First-principles data

According to DD-RSH-CAM, As on Hf's site in HfO2 (Pca21) (remark: this method missed its lab check) has a transition level above valence band (+1/-1) of 3.31 eV and a transition level below conduction band (+1/-1) of 3.80 eV.
According to LAK with a full core hole on r²SCAN geometries, an O atom (neighbours In at 2.07 Å (which has 5 O), In at 2.12 Å (5 O), In at 2.16 Å (5 O); 2.6 Å from the defect) at an O vacancy (charge +2; the missing O was bonded to 3 In and 1 Zn; nearest metals Zn at 2.3 Å, In at 2.3 Å, In at 2.4 Å, In at 2.7 Å and Zn at 3.1 Å) in amorphous In-Ga-Zn oxide (In:Ga:Zn = 10:1:1) (1 eV broadening, energy scale calibrated to ZnO's measured peak) (remark: such values missed their lab check; a learned potential made the glass) has an onset of the O K-edge absorption (where the cross-section reaches 0.25 Mb) of 530.55 eV, a centroid of the O K-edge absorption (over 528 to 548 eV) of 538.46 eV, a peak energy of the O K-edge absorption (1st of 2 peaks) of 532.1 eV and a peak energy of the O K-edge absorption (2nd of 2 peaks) of 539.4 eV.